Simulation summary

Cl4MnV (Imma) by HSE06 hybrid DFT -> calculated Eg 3.88 eV
CaMg(HAsO4)2·2H2O (P-1) by r2SCAN+rVV10 -> per-atom electron population of the occupied H(1s) states 0.3, occupied H 1s band center relative to the valence band maximum -6.24 eV, per-atom electron population of the occupied As(4s) states 0.5, occupied As 4s band center relative to the valence band maximum -8.21 eV, per-atom electron population of the occupied As(4p) states 1.2, occupied As 4p band center relative to the valence band maximum -4.28 eV
Ag2AuIn2Pd2 (C2/m) by r2SCAN meta-GGA -> density of states at the Fermi level 0.30 per eV per atom
Sc3Ag2Au (P4/mmm) by r2SCAN meta-GGA -> ΔHf -0.47 eV per atom